DFT results

Within r2SCAN on an unrelaxed geometry taken from a crystal, gaseous Co(tmeda)(hfac)2 (from the crystal with space group P21/c, 4 formula units per primitive cell) is found to have an energy of the S = 1/2 state relative to the S = 3/2 state of 52 kJ/mol and an energy of the S = 5/2 state relative to the S = 3/2 state of 223 kJ/mol.

gaseous Co(hmds)(tmeda)(C4H14NSi2) (C4H14NSi2 has SMILES C[SiH](C)[N-][SiH](C)C) (from the crystal with space group P21, 2 formula units per primitive cell) was studied in r2SCAN on an unrelaxed geometry taken from a crystal, where its energy of the S = 1/2 state relative to the S = 3/2 state equals 75 kJ/mol and its energy of the S = 5/2 state relative to the S = 3/2 state equals 353 kJ/mol.